- gaseous MoCpH, name: (cyclopentadienyl)hydridomolybdenum: r2SCAN-D4//ωB97X-D3(BJ) (remark: not checked against measurements; a ground state's spin is unsure) VIE 6.51 eV, IE_ad 6.26 eV, vertical electron affinity EA_v 0.50 eV, EA_ad 1.01 eV